Calculated properties

We ran rev-vdW-DF2 on breakdown of RuH(PF2)(PF3)2 already adsorbed on ruthenium (0001) into RuH(PF3)2* and PF2* (remark: this method missed its lab check; the saddle has no imaginary mode on a rigid slab; an earlier saddle may be higher) and found that its ETS − EIS, with the adsorbed reactant as initial state is 0.73 eV.
We ran RPBE//rev-vdW-DF2 on the loss of one H atom from adsorbed CH3C(CH2)CH3 to the Mo(321) surface, leaving CH3C(CH2)CH2* and H* and found that its ETS − EIS, with the adsorbed reactant as initial state is 0.45 eV and its saddle-point energy with respect to the gaseous reactant is -0.34 eV.